Simulation summary

- InGaZnO4 (amorphous), O atom (bonded to 1 In and 2 Ga; 2.50 Å from the defect) at interstitial H (charge +1; as a hydroxyl; nearest metals Zn at 2.2 Å, In at 2.5 Å, In at 2.6 Å, Ga at 2.6 Å and In at 2.7 Å): HSE06 on r2SCAN geometries (remark: such values missed their lab check; a learned potential made the glass) ¹⁷O quadrupole coupling constant (C_Q) 5.15 MHz